{"compound": "hexagonal Mg6Sn3Sr2", "space_group": "#189", "method": "PET-MAD-S 1.6 (machine-learned potential)", "elastic stiffness constant C44 [GPa]": 21.39, "Poisson's ratio from the Hill-averaged bulk and shear moduli": 0.228, "longitudinal sound velocity vl (polycrystalline) [km s⁻¹]": 4.214, "polycrystalline transverse sound velocity [km s⁻¹]": 2.500, "Debye temperature (elastic) [K]": 270.8}